Computed values

Calculations on the initial uptake of HfCl4 with no inhibitor on bare Cu(111) versus 4H-SiC(0001), with one H on each top Si atom (precursor at 10 Pa) with transition-state theory on rev-vdW-DF2//r²SCAN+rVV10 (no better than guessing on published processes) (remark: this method missed its lab check on sticking probabilities; first steps on ideal surfaces, not a film's selectivity; the limits are for a further step that takes 1 s or no time; this approach missed its lab check on selectivity) yield a lower limit of log10 of the uptake rate on Cu(111) over that on H-terminated SiC (150 °C) of 11.7, a lower limit of log10 of the uptake rate on Cu(111) over that on H-terminated SiC (250 °C) of 7.3, a lower limit of log10 of the uptake rate on Cu(111) over that on H-terminated SiC (350 °C) of 4.2, a upper limit of log10 of the uptake rate on Cu(111) over that on H-terminated SiC (150 °C) of 34.1, a upper limit of log10 of the uptake rate on Cu(111) over that on H-terminated SiC (250 °C) of 28.4 and a upper limit of log10 of the uptake rate on Cu(111) over that on H-terminated SiC (350 °C) of 24.5.